Computed values

Crystal & Symmetry & Method & net magnetization [μB/atom] \\
\hline
Pd3Ni7 & C2/m & r²SCAN & 0.7 \\